Simulation summary

Ga2AlN2As in Imm2, Mg substituting for Al, 1 in 5; mBEEF; electronic density of states near the Fermi level (within about 0.4 eV) 0.097 states/eV per atom